DFT results

α-Al2O3 (space group R-3c), Ru on Al's site, charge 0, spin 1/2, about C3 symmetry, nucleus: Al with 6 O at 1.84 to 2.02 Å, 2.67 Å from the atom with the most spin / PBEsol on HSE06 geometries (remark: the isotropic part lacks core polarization) / isotropic ²⁷Al hyperfine coupling a: 6.05 MHz / axial ²⁷Al hyperfine coupling b (A∥ = a + 2b): 1.04 MHz
α-In2Se3-type monolayer of In2S2Se (S-In-S-In-Se from the bottom), relative to the fourfold-metal-below polar form and on its lattice, a polar AbBaC stacking / DFT-PBEsol (remark: not checked against measurements) / energy relative to the polar form: 6.80 meV per 5-atom cell
N2O on PF3-precovered Rh(111) (3.0 PF3/nm²), supercell area of 1.01 nm² / rev-vdW-DF2 / net Bader charge on the adsorbate: -0.10 e / work function change on adsorption: -0.12 eV / highest harmonic wavenumber of the adsorbate: 2307 cm-1
SiO2-covered 4H-SiC(11-20), C atom (bonded to 3 Si at 1.77 to 1.78 Å; 2.1 Å from the defect's centre; 2.0 Å into the 4H-SiC from the interface) at a Si vacancy (charge -3; spin moment 1 μB; 3.8 Å into the 4H-SiC from the interface) in a stack / HSE06 ΔSCF (remark: atoms' shifts narrowly missed their lab check; one small model of the interface; the mean of any spin-split line) / core-level C 1s binding-energy shift (relative to the mean line inside the 4H-SiC without the defect): -3.08 eV
GaAlSb2 (space group P-4m2), C on Sb's site, an ordered alloy / DD-RSH-CAM (remark: this method missed its lab check) / highest stable charge: 0.00 e / lowest stable charge: -1 e
Ir50Ta50 with an amorphous structure, rapidly cooled from the liquid state / r2SCAN on PBEsol geometries (remark: a learned potential made the glass) / density of states at the Fermi level: 0.64 states/(eV atom)
alpha-quartz SiO2, pair made of a Hf atom occupying a Si lattice site and an interstitial F atom, total magnetic moment 0 μB for q = +1 and 1 μB for q = 0, metastable configuration at q = 0 / DFT (r2SCAN) (remark: it has rearranged away from the named sites; the same atoms are lower as another defect; one vibration describes it poorly; one charge would lose its carrier to a band; from an extrapolated curve; such values missed their lab check) / Huang Rhys factor (charge +1, from the geometry of charge 0): 53 / Huang Rhys factor (charge 0, from the geometry of charge +1): 240
amorphous 4:1:1 indium-gallium-zinc oxide, O atom (bonded to 2 In and 1 Ga; 2.68 Å from the defect) at interstitial H (charge -1; as H on metal; nearest metals Ga at 1.6 Å, Zn at 1.8 Å, In at 2.5 Å, Zn at 2.7 Å and Ga at 3.1 Å) / LAK on r2SCAN geometries (remark: such values missed their lab check; a learned potential made the glass; usually not the lowest form at this charge; includes a lasting rearrangement of the glass) / quadrupole coupling C_Q of ¹⁷O: 5.27 MHz
amorphous InGaZnO4 quenched at 3 K/ps, Ga atom (with a share of the trapped electrons; neighbours O at 1.85, 1.93 and 2.03 Å; nearest metal Ga at 2.54 Å; 1.59 Å from the defect) at an O vacancy with one H 2.2 Å away (charge -1; as H on metal; the missing O was bonded to 2 Ga and 1 Zn; the metals nearest to the vacant site are Ga at 1.6 Å, Ga at 1.6 Å, Zn at 2.1 Å, Ga at 3.2 Å and Zn at 3.4 Å) / DFT (r2SCAN) (remark: such values missed their lab check; a learned potential made the glass; metals trap two of the electrons, and in HSE06 such forms are almost never as stable as charge +1) / quadrupole coupling C_Q of ⁷¹Ga: -28.0 MHz / field-gradient asymmetry η: 0.55
ZrF4(-111) in the β phase, ligand transfer F* + GaCl3 → Cl* + GaFCl2, which hands Cl to a top Zr atom (originally bonded to 6 F), 1.80 nm² supercell / transition-state theory on ωB97M-V//r2SCAN+rVV10 (remark: r2SCAN+rVV10 missed its lab check on barriers; a higher saddle may lie on the way; a lower path may exist; the barrier may be largely the molecule's release from another site; the products lie above the transition state) / log10 of the rate of crossing the barrier in s⁻¹ (from the gas at 1 Torr, per free site, 250 °C): 3.8 / log10 of the rate of crossing the barrier in s⁻¹ (from the gas at 1 Torr, per free site, 350 °C): 3.2 / log10 of the rate constant of crossing the barrier in s⁻¹ (from the adsorbed state, 150 °C): 4.2 / log10 of the rate constant of crossing the barrier in s⁻¹ (from the adsorbed state, 250 °C): 5.7 / log10 of the rate constant of crossing the barrier in s⁻¹ (from the adsorbed state, 350 °C): 6.7
α-AlF3(11-20), reaction Al* + 3 F* + 3 HNMe2(g) → Al vacancy + Al(NMe2)3(g) + 3 HF(g) at a top Al atom (originally bonded to 5 F), 1.39 nm² cell / r2SCAN+rVV10 (remark: this method missed its lab check on which materials etch) / overall reaction energy per atom removed: 7.46 eV
HfO2 (space group No. 29), pair made of a Ti atom occupying a Hf lattice site and an interstitial H atom, charge 0, spin 1/2, about C1 symmetry, nucleus: Hf with 7 O at 2.03 to 2.23 Å, 3.89 Å from the atom with the most spin / hybrid DFT (HSE06) (remark: hardly checked against measurements for such a metal; the electron may be partly the host's own; the isotropic part lacks core polarization) / principal ¹⁷⁷Hf hyperfine value (smallest in size): 3.59 MHz / principal ¹⁷⁷Hf hyperfine value (middle in size): 3.64 MHz / principal ¹⁷⁷Hf hyperfine value (largest in size): 4.51 MHz
W (space group No. 229), ordered Re-for-W substitution (1 per 16 W sites), charge-neutral W15Re cell with Pm-3m symmetry, uniaxial tensile loading along [100], all other stress components relaxed to zero / RPBE (remark: not checked against measurements; earlier instabilities weren't tested) / ideal tensile strength (first peak of the true stress): 26.3 GPa / engineering tensile strain at the peak stress: 12.5 % / change in the ideal tensile strength from the pure host's: -4.2 %
gas-phase dissociative electron attachment e⁻ + MnCp(CO)2(NCMe) → Mn(CO)2(NCMe) + Cp⁻, NCMe: acetonitrile / r2SCAN-D4//ωB97X-D3(BJ) (remark: not checked against measurements; the double hybrid and the other functionals disagree) / thermochemical threshold energy at 0 K: 2.39 eV
AuAl2 (space group No. 225), Mo atom occupying an Au lattice site / PBEsol on r2SCAN geometries (remark: not checked against measurements) / solution energy (against bulk Mo and bulk Au): 3.20 eV
decomposition of adsorbed Al(CH3)2 to adsorbed Al(CH3) and adsorbed CH3 on Al/Ru-terminated RuAl(110) / r2SCAN+rVV10//rev-vdW-DF2 (remark: this method puts whole depositions too far uphill; the slab's lower magnetic state isn't used) / reaction energy (each species adsorbed separately): -0.26 eV
8-formula-unit BaTiO3 perovskite supercell with 3 La substituted for Ba and 3 Al for Ti, stress-free monoclinic Cm structure, one SQS configuration / DFT-PBEsol (remark: not checked against measurements) / lowest zone-center optical phonon (40-atom cell, no LO-TO splitting): 44 cm-1 / highest zone-center optical phonon (40-atom cell, no LO-TO splitting): 796 cm-1
intermediate in the gas-phase formation of NiHCl and Al(CH3)2Cl from NiCl2 and AlH(CH3)2 via ligand exchange, S = 1, with both the original and the newly formed bonds / ωB97X-D3(BJ) / Ni-Cl distance (bond that the reaction breaks): 2.25 Å / Ni-Cl Mayer bond order (bond that the reaction breaks): 0.64 / Al-H distance (bond that the reaction breaks): 1.76 Å / Al-H Mayer bond order (bond that the reaction breaks): 0.42 / Ni-H distance (bond that the reaction forms): 1.62 Å / Ni-H Mayer bond order (bond that the reaction forms): 0.55
SiHI2* dissociation to SiHI* + I* over Si-terminated TiSi(210) (lattice constants b < c < a) / rev-vdW-DF2 (remark: this method missed its lab check; a bond is so stretched that an adsorbate may be little more than its pieces; no saddle, as the path falls straight to the products) / energy of the proposed path's top above the adsorbed reactant: 0.04 eV
rearranged form of bare monoclinic ZrO2(001), after replacing 0.9 O per nm² by 2 Br each, reaction O(surface) + 2 HBr(g) → 2 Br(surface) + H2O(g), 1.07 nm² cell / RPBE//r2SCAN+rVV10 (remark: not checked against measurements) / mean reaction energy (from zero up to this coverage): -2.00 eV
NO surface species on a Ni2Al3(10-11) slab with aluminum termination / detailed balance with unit sticking on RPBE//rev-vdW-DF2 (remark: the same calculation in rev-vdW-DF2 missed its lab check on binding energies) / log10 of the desorption rate constant in s⁻¹ (200 °C): -17.4 / log10 of the desorption rate constant in s⁻¹ (300 °C): -11.4 / log10 of the desorption rate constant in s⁻¹ (400 °C): -7.2
Pt (space group No. 225), substitutional Ti (Pt site) at the 1/2⟨110⟩ dislocation of edge character, dislocation with b = 1/2⟨110⟩ lying along ⟨112⟩ in the (111) slip plane, defect–image distance 9.6 Å along the line / r2SCAN on PBEsol geometries (remark: this method missed its lab check in other metals; only the best place tried, as it's hardly bound or is repelled) / binding energy to the dislocation (positive if they attract): -0.08 eV
rhombohedral BaTiO3, Ag atom occupying a Ti lattice site / r2SCAN with HSE06 band edges (remark: less sure for a partly filled d or f shell; the host's gap is unsure) / transition level above valence band (-1/-2): 1.67 eV / transition level below conduction band (-1/-2): 2.29 eV / transition level above valence band (-2/-3): 2.17 eV / transition level below conduction band (-2/-3): 1.79 eV
InGaZnO4 (R3m) with Zr on 4% of the In sites (4.9×10²⁰ cm⁻³), crystal with Ga and Zn in separate layers, periodic array of neutral dopants, at the undoped r2SCAN lattice, no spin-orbit coupling / LAK on r2SCAN geometries (remark: not checked against measurements) / Fermi level above the conduction band edge (undoped host with as many electrons in jellium): 0.763 eV